| Compound | Symmetry | Case | Functional | Remark | Result |
|---|---|---|---|---|---|
| o-hafnium oxide | No. 29 | La incorporated on the Hf sublattice, charge 0, spin 1/2, about C1 symmetry, nucleus: O with 3 Hf at 2.11 to 2.24 Å and 1 La at 2.43 Å, 4.66 Å from the atom with the most spin | r2SCAN on HSE06 geometries | a lower, rearranged state exists; the electron may be partly the host's own; in a test radical the isotropic part was over 25% off the all-electron value | a<sub>iso</sub>(¹⁷O) -5.16 MHz; anisotropic ¹⁷O hyperfine coupling constant b (A∥ = a + 2b) -4.55 MHz |
| A-lanthanum oxide | - | defect pair of Sr incorporated on the La sublattice and Y incorporated on the La sublattice, charge 0, spin 1/2, about C1 symmetry, nucleus: O with 1 Y at 2.24 Å, 1 Sr at 2.45 Å, 2 La at 2.45 to 2.68 Å and 1 O at 2.49 Å, 2.49 Å from the atom with the most spin | DD-PBE0 on HSE06 geometries | a lower, rearranged state exists | a<sub>iso</sub>(¹⁷O) -42.2 MHz; anisotropic ¹⁷O hyperfine coupling constant b (A∥ = a + 2b) -60.5 MHz; ¹⁷O quadrupolar coupling constant C<sub>Q</sub> -7.18 MHz; site spin magnetisation (Voronoi-cell integration) 0.387 electrons |
| α-quartz SiO2 | P3221 | S on O's site next to Sn on Si's site, charge +1, spin 1/2, about C1 symmetry, nucleus: O with 2 Si at 1.58 to 1.63 Å, 3.01 Å from the atom with the most spin | PBEsol on HSE06 geometries | - | a<sub>iso</sub>(¹⁷O) -0.92 MHz; anisotropic ¹⁷O hyperfine coupling constant b (A∥ = a + 2b) -6.82 MHz; ¹⁷O quadrupolar coupling constant C<sub>Q</sub> -4.97 MHz; site spin magnetisation (Voronoi-cell integration) 0.041 electrons |
| magnesium oxide | No. 225 | defect pair of Ga incorporated on the Mg sublattice and a Mg monovacancy, charge 0, spin 1/2, about Cs symmetry, nucleus: O with 6 Mg at 2.08 to 2.15 Å, 2.95 Å from the atom with the most spin | HSE | HSE06, which gave the structure, may spread the hole too far | a<sub>iso</sub>(¹⁷O) -1.59 MHz; anisotropic ¹⁷O hyperfine coupling constant b (A∥ = a + 2b) -4.14 MHz; ¹⁷O quadrupolar coupling constant C<sub>Q</sub> -0.62 MHz; η<sub>Q</sub> 0.66; site spin magnetisation (Voronoi-cell integration) 0.022 electrons; PAW-sphere p spin population of the atom 0.020 electrons |